Simulation summary

At the HSE06 at r²SCAN's lattice level, the H-F pair (H_i–F_i) in monoclinic hafnium(IV) oxide (P21/c) (charge 0, C1 symmetry) shows a H–O bond length at the defect of 0.966 Å, a H···O distance from the defect H atom to the nearest acceptor it points toward of 1.839 Å and a d_min(F–Hf) at the defect of 2.093 Å.